DFT results

formula	method	remark	energy per atom referenced to the Cccm structure [meV per atom]
bcc tantalum metal	DFT-HSE06	doubtful: it includes the strain energy of another functional's geometry	-51.30